First-principles data

[ωB97M-V/SMD//B3LYP-D4 with no outer waters] [TeO(C2HO4)2(OH)3]⁻ anion in water, octahedral, singlet, ligand bound by 2 carboxyl O, protonated at carboxyl O ×2; ligand, in any protonation state: oxalate: intrinsic atomic orbital charge on Te = 2.75 e, mean intrinsic atomic orbital charge per oxalate ligand = -0.62 e, mean intrinsic atomic orbital charge per hydroxide ligand = -0.48 e, intrinsic atomic orbital charge on the oxo ligand = -1.07 e, intrinsic atomic orbital charge on the most positive H = 0.440 e